Within optB86b-vdW on r2SCAN geometries, dissolved Ru in Ta (Im-3m) (remark: the same calculation in r2SCAN missed its lab check on differences between solutes) is found to have an equilibrium vacancy-mechanism diffusion activation energy Q, measured from its lowest-energy site of 4.75 eV.
A Ga atom (bonded to 5 O at 1.86 to 2.08 Å) in amorphous InGaZnO_x (In/Ga/Zn molar ratio 2/1/1) (quenched structure 1, no defects) was studied in r2SCAN (remark: such values missed their lab check; a learned potential made the glass), where its gallium-71 quadrupolar coupling C_Q equals 13.1 MHz and its electric-field-gradient (EFG) asymmetry η equals 0.63.